Calculated properties

According to r2SCAN with semicore states, an In atom (bonded to 6 O at 2.08 to 2.37 Å) in low-density non-crystalline InGaZnO4 (mass density 5.53 g/cm³) (pristine, quenched model 7) (remark: such values missed their lab check, which had only other elements; a learned potential made the glass) has a quadrupole coupling C_Q of ¹¹⁵In of -305 MHz.

At the r²SCAN level, an In atom (bonded to 5 O; 2.61 Å from the defect) at an O vacancy holding two H (charge +2; as one H on metal and a hydroxyl; the missing O was bonded to 1 In, 1 Ga and 2 Zn; nearest metals Zn at 1.7 Å, Ga at 2.0 Å, Zn at 2.1 Å, In at 3.0 Å and Ga at 3.4 Å) in amorphous oxide with a metal composition of In:Ga:Zn = 3:1:2 (remark: such values missed their lab check, which had only other elements; a learned potential made the glass; includes a lasting rearrangement of the glass) shows a quadrupole coupling C_Q of ¹¹⁵In of -243 MHz and a field-gradient asymmetry η of 0.13.